Simulation summary

- ErPtSn (space group P-62m): DFT-PBE atomic volume 22 Å³ per atom
- Mn₂CuH₄ (space group Fd3̄m, No. 227): DFT (r2SCAN) ΔH_f 0.1 eV/atom
- Li₂(IO₃)₂(O₂) (space group P1, No. 1): DFT (r2SCAN) magnetization M 0.0 μB per atom
- Ba₂Pt₂Ge (space group C2/c, No. 15), no spin: DFT-PBE atomic volume 26 Å³ per atom
- LiHoF4 (space group P4/nbm): r2SCAN+rVV10 density 6.05 g/cm3, E_hull (compound itself excluded from the hull) 18 meV per atom; vs observed: LiHoF4 (scheelite, I41/a): density = 5.7 g/cm³ (from lattice constants)
- Si4H11O2(OH) (space group P1): r2SCAN+rVV10 density 1.28 g/cm3, E_hull (compound itself excluded from the hull) 103 meV per atom, cohesive energy per atom 3.56 eV/atom
- CaSc₂ZnN (space group P4/mmm, No. 123): DFT (r2SCAN) bulk modulus 86 GPa
- LaThBr (space group P3̄m1, No. 164): r2SCAN+rVV10 ΔH_f -0.9 eV/atom